Calculated properties

Within r2SCAN+rVV10, wurtzite ZnO(0001), hydroxylated (5.6 bridging OH nm⁻²), after HCl uptake of 7.4 nm⁻² (1.08 nm² surface cell) (remark: a rebuilt layer, which a real surface needn't reach; from a provisional projection; the polar slab has an unscreened field) is found to have an arithmetic mean of the Cl-Zn ICOHP over added Cl atoms bonded to 2 Zn of -1.64 eV and an ICOBI-derived mean bond order of Cl–Zn bonds formed by added Cl having 2 Zn in the first coordination shell of 0.24.
a rearranged configuration of a-InGaZnO4 with surface OH after HCl adsorption at 5.2 molecules/nm² (1.16 nm² surface cell) was studied in r2SCAN+rVV10 (remark: a rebuilt layer, which a real surface needn't reach; from a provisional projection; one patch of a glass that a learned potential made), where its arithmetic mean of the Cl-Zn ICOHP over added Cl atoms bonded to 1 Zn equals -1.92 eV and its ICOBI-derived mean bond order of Cl–Zn bonds formed by added Cl having 1 Zn in the first coordination shell equals 0.29.